Simulation summary

| crystal | space group | theory | rigidity modulus [GPa] | E-modulus [GPa] |
|---|---|---|---|---|
| Co3Si5 | C2/m, #12 | r²SCAN | 105 | 271 |